With TASK on r2SCAN geometries, we obtain for V-doped β-Ga$_{2}$O$_{3}$ (C2/m, 4.17% of Ga sites substituted, 1.6×10²¹ cm⁻³) (periodic array of neutral dopants, site beside 6 O, at the undoped r2SCAN lattice, site symmetry m, no spin-orbit coupling) (remark: not checked against measurements) a centroid of the majority-spin V d resonance in the conduction band, measured from the valence band maximum of 5.70 eV, a bottom edge of the V d level (majority spin) in the CB relative to the VBM of 5.42 eV, a top of the spin-majority V d-derived band in the CB, measured from the VBM of 5.85 eV, a majority-channel occupation of the conduction-band V d level of 0.0 % and a V site-projected fraction of the majority-channel V d-like CB states of 70 %.